{"formula": "AsSCl", "sg": "P3m1", "xc": "DFT-LDA", "hole mass (harmonic mean over directions) [m_e]": 0.865}
{"formula": "Al2RhLa", "sg": "Cmcm", "case": "(001) facet, 10.9 Å thick", "xc": "v2-sregTM", "calculated band gap [eV]": 0.00}
{"formula": "Mg2YPd5", "sg": "I4/mmm", "case": "Zn substituting for Mg, 1 in 8", "xc": "HSE06 hybrid DFT", "density of states within about 0.4 eV of the Fermi level [states/eV per atom]": 0.265}
{"formula": "Ga2InAs3", "sg": "Pmm2", "case": "carbon-on-arsenic substitution (site 3 of 4), x_C = 8.33%", "xc": "vdW-DF2", "calculated gap between filled and empty levels [eV]": 0.000}
{"formula": "Zn2Mg2BaGe2", "sg": "R-3m", "case": "(11-20) facet, 6.7 Å thick", "xc": "r2SCAN meta-GGA", "work function [eV]": 3.48}
{"formula": "SnInSb", "sg": "P3m1", "xc": "r2SCAN meta-GGA", "lattice constant a [Å]": 4.308, "lattice constant c [Å]": 5.495, "density [g/cm³]": 6.681, "mean distance to the nearest neighbour [Å]": 3.022, "mean distance from Sb to its 6 nearest neighbours [Å]": 3.043}
{"formula": "SnAuAg", "sg": "F-43m", "case": "neutral tin vacancy, cell size N_atoms = 24", "xc": "HSE06 hybrid DFT", "density of states within about 0.4 eV of the Fermi level [states/eV per atom]": 0.366}
{"formula": "Sn4Cu2Sr3", "sg": "C2/m", "xc": "BEEF-vdW", "density of states within about 0.2 eV of the Fermi level [states/eV per atom]": 0.497}
{"formula": "CaLaPdCu", "sg": "F-43m", "xc": "r2SCAN meta-GGA", "lattice constant a [Å]": 7.182}
{"formula": "GaYI4", "sg": "C2/m", "case": "two-dimensional (2D) nanosheet, 3L", "xc": "HSE06 hybrid DFT", "ionization potential [eV]": 5.60}
{"formula": "Sn2Sr5", "case": "slab model of the (001) surface, film thickness ~8 Å", "xc": "DFT (PBEsol)", "work function [eV]": 2.96}
{"formula": "NaO2Br", "sg": "P2_1/c", "xc": "r2SCAN+D4", "calculated widest gap near the Fermi level [eV]": 2.565, "calculated gap between filled and empty levels [eV]": 2.565}
{"formula": "TaNbC2", "sg": "P-6m2", "case": "Sn substituting for Nb, 1 in 8", "xc": "HSE06 hybrid DFT", "remark": "doubtful", "density of states within about 0.4 eV of the Fermi level [states/eV per atom]": 0.275}
{"formula": "Hf2GeSb", "sg": "R3m", "case": "lead-on-antimony substitution, 1/13 substitution", "xc": "PET-MAD-S 1.6 (machine-learned potential)", "substitution energy [eV]": 1.35}
{"formula": "V16ON", "sg": "Cmmm", "xc": "DFT (PBEsol)", "density of states within about 0.4 eV of the Fermi level [states/eV per atom]": 0.967, "shear modulus (Hill average) [GPa]": 72.15, "Young's modulus (Hill average) [GPa]": 194.9, "highest zone-centre vibration of the computed cell [cm⁻¹]": 750.8, "energy of mixing from V8O and V8N in the P42/mnm structure [meV/atom]": -0.344, "Poisson's ratio (Hill average)": 0.351}
{"formula": "ordered Cd0.5Hg0.5S0.25Te0.75", "sg": "Cm", "case": "(010) facet, 4.5 Å thick", "xc": "r2SCAN meta-GGA", "surface energy [J/m2]": 0.17}